Q: What does PBEsol+U give for Zn<sub>2</sub>HgCdTe<sub>4</sub> [P-42m]?
A: The theoretical band gap E<sub>g</sub> is 0.5 eV.

Task: estimate the DFT-HSE06 result for Al<sub>4</sub>In<sub>2</sub>P<sub>3</sub>As<sub>3</sub> [P3m1] (+1% equibiaxial strain in (0001)).
Answer: theoretical band gap E<sub>g</sub> 1.5 eV

Q: What does evGW0@PBEsol give for CaO6PbSrZr [R3] (+0.8% [1-100] uniaxial strain)?
A: The theoretical band gap E<sub>g</sub> is 3.8 eV.

Q: What does HSE03 give for AuMnTiHf [P4mm]?
A: The theoretical band gap E<sub>g</sub> is 0.0 eV.

Q: What does evGW0@r2SCAN give for AlAgCa<sub>2</sub>S<sub>4</sub> [I-42m]?
A: The theoretical band gap E<sub>g</sub> is 3.6 eV.

Task: estimate the r2SCAN+SOC result for Mn<sub>2</sub>V<sub>3</sub>TaTi<sub>4</sub> [Amm2] (uniaxial [100] strain of +2%).
Answer: theoretical band gap E<sub>g</sub> 0.0 eV

Q: What does DFT-HSE06 give for Cd<sub>2</sub>Cs<sub>2</sub>SSe<sub>2</sub> [C2/m]?
A: The theoretical band gap E<sub>g</sub> is 2.3 eV.

Q: What does DFT-HSE06 give for Cu<sub>8</sub>Cr [I4/mmm]?
A: The theoretical band gap E<sub>g</sub> is 0.0 eV.

Q: What does DFT-HSE06 give for Ga<sub>2</sub>InScN<sub>4</sub> [P2/m] (uniaxial [001] strain of +2%)?
A: The theoretical band gap E<sub>g</sub> is 1.8 eV.

Q: What does DFT-HSE06 give for Al<sub>6</sub>Ga<sub>3</sub>ZrHf<sub>2</sub> [Fmmm] (+1.6% equibiaxial strain in (001))?
A: The theoretical band gap E<sub>g</sub> is 0.0 eV.

Q: What does DFT-PBEsol give for Rh<sub>4</sub>CdMg<sub>3</sub>Ge<sub>2</sub> [Cm]?
A: The theoretical band gap E<sub>g</sub> is 0.0 eV.

Task: estimate the DFT-HSE06 result for WRb<sub>3</sub>O<sub>3</sub>F<sub>3</sub> [R3].
Answer: theoretical band gap E<sub>g</sub> 6.2 eV

Q: What does DFT-HSE06 give for Al<sub>3</sub>In<sub>3</sub>P<sub>2</sub>Sb<sub>4</sub> [P3m1] (under 6 GPa)?
A: The theoretical band gap E<sub>g</sub> is 0.4 eV.

Q: What does DFT-r2SCAN give for PTaO<sub>4</sub> [Cm]?
A: The theoretical band gap E<sub>g</sub> is 2.0 eV.

Task: estimate the N12-SX result for Mg<sub>2</sub>SrP<sub>2</sub> [P-3m1].
Answer: theoretical band gap E<sub>g</sub> 2.1 eV

Task: estimate the HSE12 result for Sc3As2S [P-3m1] (+3.6% biaxial strain in the (0001) plane).
Answer: theoretical band gap E<sub>g</sub> 0.0 eV

Task: estimate the WC result for NiRu<sub>2</sub>Mo<sub>3</sub> [P-6m2].
Answer: theoretical band gap E<sub>g</sub> 0.0 eV

Q: What does DFT (LDA) give for Sn<sub>2</sub>Hf [I4/mmm] (lattice parameters set to NbSn<sub>2</sub> values)?
A: The theoretical band gap E<sub>g</sub> is 0.0 eV.

Task: estimate the HISS+SOC result for Cu3AuAl4 [P4/mmm] (on the lattice of Rh3AuAl4).
Answer: theoretical band gap E<sub>g</sub> 0.0 eV

Q: What does DD-r2SCANH give for V2MoO8 [Cmm2] (+1% uniaxial strain along [100])?
A: The theoretical band gap E<sub>g</sub> is 2.6 eV.

Task: estimate the DFT-PBEsol result for AgZrHf [P4/nmm].
Answer: theoretical band gap E<sub>g</sub> 0.0 eV

Q: What does DFT-HSE06 give for wurtzite MgTe [P6<sub>3</sub>mc] (-0.75% equibiaxial strain in (0001))?
A: The theoretical band gap E<sub>g</sub> is 3.3 eV.
Experiment gives unstrained MgTe (β, wurtzite, P63mc) a band gap of 3.49 eV (direct).

Task: estimate the PBEsol+D3 result for Al<sub>8</sub>P<sub>5</sub>Sb<sub>3</sub> [Pm] (+0.75% equibiaxial strain in (010)).
Answer: theoretical band gap E<sub>g</sub> 0.3 eV

Q: What does HISS give for Co<sub>2</sub>RhTi [I4/mmm] (under 4.5 GPa)?
A: The theoretical band gap E<sub>g</sub> is 0.0 eV.